Simulation summary

Q: What does r2SCAN+rVV10 give for tetragonal Nb3Co (P4/mmm) (lattice fixed to that of Nb3Ru)?
A: The density of states within about 0.2 eV of the Fermi level is 0.742 states/eV per atom, the mean Fermi velocity is 4.844 10⁵ m/s, the spin polarisation near the Fermi level is 23.07 % and the largest spin moment on one atom is 1.623 μB.

Q: What does rMS-RPBEl give for YCu2Sn2 (P4/nmm) (-1% biaxial strain in the (001) plane)?
A: The density of states within about 0.2 eV of the Fermi level is 0.328 states/eV per atom.